Calculated properties

At the r²SCAN level, MnCo2As (space group Cmcm) shows a K_0 of 125 GPa.

According to r2SCAN+rVV10, TiMnOsAl (space group F-43m) has a K_0 of 152 GPa.

According to r²SCAN, Ag4TeO5 (space group P-1) has a K_0 of 68 GPa.

According to r²SCAN, FeNi4Al6 (space group Immm) has a K_0 of 149 GPa.

According to r²SCAN, Co4Pd12S7 (space group I-43m) has a K_0 of 128 GPa.

At the r²SCAN level, Sc3GeSe2 (space group Immm) shows a K_0 of 84 GPa.

According to r²SCAN, KIn5S8 (space group C2/m) has a K_0 of 43 GPa.

According to r²SCAN, Y2BeO4 (space group P2_1/c) has a K_0 of 163 GPa.

According to r2SCAN+U, BeMn2F6 (space group I4_1/acd) has a K_0 of 105 GPa.

According to r2SCAN+rVV10, NaCrTe2 (space group Fd-3m) has a K_0 of 44 GPa.

According to r²SCAN, Ti4MnC3 (space group P6_3/mmc) has a K_0 of 139 GPa.

According to r²SCAN, Mg19SiN10S2 (space group P6_3/mmc) has a K_0 of 101 GPa.

At the r2SCAN+U level, Y2CuMnO5 (space group Pmn2_1) shows a K_0 of 141 GPa.

At the r²SCAN level, MgCu23Al8 (space group Fm-3m) shows a K_0 of 144 GPa.

According to r2SCAN+U, spinel iron orthogermanate has a K_0 of 186 GPa. In the lab, Fe2GeO4 (Fd-3m) shows a bulk modulus of 196 GPa.

At the PBEsol level, Tl2Hg3Te4 (space group C2/c) shows a K_0 of 25 GPa.

According to r²SCAN, NbWFe4 (space group P6_3mc) has a K_0 of 198 GPa.

At the r²SCAN level, La2Be2ZrO7 (space group P-42_1m) shows a K_0 of 135 GPa.

According to r2SCAN+U, LuCu7O12 (space group Im-3) has a K_0 of 209 GPa.

According to r²SCAN, K2TlBi2F10 (space group P2_1/c) has a K_0 of 34 GPa.

According to r²SCAN, Mn2BN (space group P6_3/mmc) has a K_0 of 180 GPa.

According to r²SCAN, Be4BC2 (space group R-3m) has a K_0 of 213 GPa.

According to r²SCAN, Co2Sn5 (space group C2/c) has a K_0 of 94 GPa.

At the r2SCAN+rVV10 level, In3Te4Br (space group Cm) shows a K_0 of 20 GPa.

At the r²SCAN level, YMn2GaGe (space group I4mm) shows a K_0 of 84 GPa.

At the r²SCAN level, LuThO3F (space group R-3m) shows a K_0 of 176 GPa.

According to r²SCAN, Nb6WBi (space group F4132) has a K_0 of 177 GPa.

According to r²SCAN, Ba2NiThO6 (space group C2/m) has a K_0 of 112 GPa.

According to r²SCAN, Fe8Rh7Ag (space group Pm-3m) has a K_0 of 199 GPa.

At the r2SCAN+U level, stoiberite (Cu5V2O10) shows a K_0 of 53 GPa.

According to r²SCAN, NaZnAs (space group P4/nmm) has a K_0 of 44 GPa.

At the r2SCAN+rVV10 level, La2Th3 (space group I4/mmm) shows a K_0 of 39 GPa.